- wurtzite aluminum nitride [P6_3mc, hexagonal], Ga_Al-V_N, charge 0, spin 1/2, about C1 symmetry, nucleus: Al with 3 N at 1.89 to 1.91 Å, 2.96 Å from the atom with the most spin: PBEsol on HSE06 geometries (remark: rough, as it's sensitive to the k-mesh; the isotropic part lacks core polarization) isotropic hyperfine parameter a for ²⁷Al -7.62 MHz, ²⁷Al dipolar hyperfine coupling b (A_∥ = a_iso + 2b) 3.30 MHz
- alpha-aluminum oxide, C_O-Zn_Al, charge 0, spin 1/2, about C1 symmetry, nucleus: Al with 5 O at 1.85 to 1.99 Å and 1 C at 2.04 Å, 2.04 Å from the atom with the most spin: r²SCAN on HSE06 geometries (remark: this charge is never the stable one; the isotropic part lacks core polarization) isotropic hyperfine parameter a for ²⁷Al 44.5 MHz, ²⁷Al dipolar hyperfine coupling b (A_∥ = a_iso + 2b) 6.75 MHz